the reactant complex of the gas-phase protolysis Sc(Me-amd)3 + H2O2 → Sc(Me-amd)2(OOH) + HMe-amd, singlet; HMe-amd: N,N'-dimethylacetamidine, Me-amd: N,N'-dimethylacetamidinate by PBE0-D3(BJ)//ωB97X-D3(BJ) (remark: not checked against measurements) → H − H(separated reactants) at 298 K -55.4 kJ mol⁻¹
diffusion of the pair of substitutional P and a vacancy on Si sites along the (011) twin boundary in C54 TiSi2, with a the shortest axis and c the longest by DFT (PBEsol) (remark: not checked against measurements) → ΔE_seg (reference: same defect in bulk TiSi2, negative = segregation favored) -0.44 eV
abstraction Ga(C2H5)3(g) + CF3(g) → Ga(C2H4)(C2H5)2(g) + CHF3(g) by transition-state theory with Eckart tunneling on PBE0-D3(BJ)//ωB97X-D3(BJ) → log10(k∞/cm³ molecule⁻¹ s⁻¹) at 100 °C -16.3, log10(k∞/cm³ molecule⁻¹ s⁻¹) at 200 °C -16.0, log10(k∞/cm³ molecule⁻¹ s⁻¹) at 300 °C -15.7, log10(k∞/cm³ molecule⁻¹ s⁻¹) at 400 °C -15.5
amorphous form of In2O3, In atom (with a share of the trapped electrons; neighbours O at 2.16, 2.17, 2.18 and 2.26 Å; nearest metal In at 2.92 Å; 2.58 Å from the defect) at interstitial H (charge -1; as a hydroxyl; nearest metals In at 2.6 Å, In at 2.7 Å, In at 2.7 Å, In at 2.7 Å and In at 2.9 Å) by LAK on r2SCAN geometries (remark: such values missed their lab check, which had only other elements; a learned potential made the glass; it may ionize in a larger cell; metals trap two of the electrons, and in HSE06 such forms are almost never as stable as charge +1; the sign means little, as η is near 1) → ¹¹⁵In quadrupolar coupling constant C_Q 174 MHz, electric field gradient asymmetry parameter 0.86